compound; space group; case; functional; relative volume change [%]
CoLiOSe; R3m, rhombohedral; under 3 GPa pressure; DFT-PBEsol; -5.235
tungsten(IV) sulfide; P63/mmc, hexagonal; under 1 GPa pressure; PBE+D3(BJ); -1.743
Pb3C2Ge; P3m1, trigonal; under 3 GPa pressure; DFT (LDA); -4.483
K2PbSnBr6 (potassium lead tin bromide); P4/mmm, tetragonal; under 1 GPa pressure; DFT-PBE; -4.615
Na2K2OI2; I4/mmm, tetragonal; under 4 GPa pressure; DFT-PBEsol; -14.47
ZrGeO4; I-4m2; at 8 GPa; DFT-PBEsol; -3.991
ordered PbZr0.5Ti0.5O3; P4/mmm, tetragonal; under 1.5 GPa pressure; DFT-PBEsol; -0.832
Cr5Te8 (chromium telluride); P-3m1, trigonal; under 1 GPa pressure; DFT-PBE; -3.654
ordered Ge0.625Si0.375; P3m1, trigonal; under 4 GPa pressure; DFT-PBE; -4.872
SnCdTe2 (tin cadmium telluride); P-6m2, hexagonal; under 6 GPa pressure; rev-vdW-DF2; -26.82
BiScAl2O6 (bismuth scandium aluminum oxide); I-42m, tetragonal; under 4 GPa pressure; DFT-PBEsol; -1.870
metallic silver; R-3m, rhombohedral; under 8 GPa pressure; DFT-r2SCAN; -6.229
ordered HgSe0.5Te0.5; R-3m, rhombohedral; under 1.5 GPa pressure; DFT-PBE; -2.694
Cs2PbSnI6 (cesium lead tin iodide); P4/m, tetragonal; under 2 GPa pressure; DFT (LDA); -7.632
intermetallic Ti2Mo3Ni; P3m1, trigonal; under 2.5 GPa pressure; DFT-PBEsol; -1.233
BaCaF2Cl2; R-3m; at 4 GPa; DFT-PBE; -10.86
cobaltous iodide; P-3m1, trigonal; under 0.5 GPa pressure; rev-vdW-DF2; -1.915
KLaZr2O6 (potassium lanthanum zirconium oxide); I-42m, tetragonal; under 1.5 GPa pressure; DFT (LDA); -0.833
ZrSi3C2Ge2; R3m; at 8 GPa; DFT-PBEsol; -5.755
WReS4 (tungsten rhenium sulfide); P-6m2, hexagonal; under 3 GPa pressure; rev-vdW-DF2; -5.642
tetragonal LaC2; I4/mmm; at 4 GPa; DFT-PBE; -4.034
RbScTi2O6 (rubidium scandium titanium oxide); I-42m, tetragonal; under 2.5 GPa pressure; DFT-r2SCAN; -1.270
Hf2CSi; R-3m; at 2 GPa; DFT-PBE; -1.215
ZrTi4Nb3N8 (zirconium titanium niobium nitride); R3m, rhombohedral; under 20 GPa pressure; DFT-r2SCAN; -5.745